## bilayer of a-HfO₂ on top of a-SiO₂, interstitial H (charge -1; 0.4 Å into the amorphous SiO2 from the interface; nearest its centre are H at 0.0 Å, Si at 1.4 Å and O at 2.4 Å) in a stack
PBEsol on HSE06 geometries results
remark: atoms' shifts narrowly missed their lab check; one small model of the interface; includes a wider rearrangement of the stack
defect-induced initial-state Si 2p core-level shift for one atom 1.4 Å from the defect center: -0.88 eV
defect-induced initial-state O 1s core-level shift for one atom 2.4 Å from the defect center: -0.90 eV
change in O 1s binding energy on introducing the defect (initial-state model, single atom, lower in value of 2 kinds of site 2.5 Å from the defect centre): -0.56 eV
change in O 1s binding energy on introducing the defect (initial-state model, single atom, higher in value of 2 kinds of site 2.5 Å from the defect centre): -0.13 eV
defect-induced initial-state O 1s core-level shift for one atom 2.6 Å from the defect center: -0.27 eV
change in O 1s binding energy on introducing the defect (initial-state model, single atom, lower in value of 2 kinds of site 2.7 Å from the defect centre): -0.29 eV